GdIrGe [Pnma]; DFT (r2SCAN); density: 12.3 g/cm³